Computed values

zinc blende GaAs, Ge interstitial migration, path: the lowest for long-range travel, charge 0
functional: r2SCAN meta-GGA
diffusion barrier: 0.78 eV

diffusion of the O self-interstitial along the (120) twin boundary in monoclinic HfO2, charge state -2
functional: DD-PBE0
remark: the same calculation in r2SCAN missed its lab check; no finite-size charge correction
migration barrier E_m, [001] direction: 0.32 eV

Ti2N in P42/mnm, Zn diffusing by the vacancy mechanism, Ti-site substitutional–vacancy pair, vacancy also on the Ti site
functional: optB86b-vdW on r²SCAN geometries
remark: not checked against measurements; activation energies built on it missed their lab check
activation energy for migration in the [001] direction: 2.11 eV
upper bound on the migration barrier for three-dimensional diffusion: 2.13 eV

MoC in P-6m2, Mg diffusing by the vacancy mechanism, Mo-site substitutional–vacancy pair, vacancy also on the Mo site
functional: RPBE on r²SCAN geometries
remark: not checked against measurements; activation energies built on it missed their lab check
in-plane migration barrier, (001) plane: 2.92 eV
upper bound on the migration barrier for three-dimensional diffusion: 3.22 eV
energy of the highest solute–vacancy exchange transition state above the lowest-energy solute–vacancy pair: 1.13 eV